DFT results

| Crystal | System | Method | Ru-C distance in the transition state (breaking bond) [Å] | Magnitude of the transition state's imaginary frequency (rigid slab) [cm-1] | Net Bader charge on the adsorbate in the transition state [e] | Zero-point correction to the forward barrier [eV] |
|---|---|---|---|---|---|---|
| reaction Ru(Me-amd)2(CO)2* → Ru(Me-amd)2(CO)* + CO* on Ru(0001) precovered with 5.0 CH3 per nm² | 1.59 nm² cell, Me-amd: N,N'-dimethylacetamidinate | rev-vdW-DF2 | 2.51 | 175 | -0.94 | -0.04 |